Computed values

Crystal & System & Method & Remark & Initial-state chemical shift of the zirconium 3d binding energy for one atom 2.7 Å from the centre of the defect, referenced to the perfect lattice [eV] & Initial-state chemical shift of the zirconium 3d binding energy for one atom 4.3 Å from the centre of the defect, referenced to the perfect lattice [eV] \\
\hline
m-ZrO$_{2}$ & Mg$_{\mathrm{Zr}}$-Ti$_{\mathrm{Zr}}$ pair, charge -2 & r2SCAN meta-GGA & such values missed their lab check, which had only other elements & -0.41 & -0.44 \\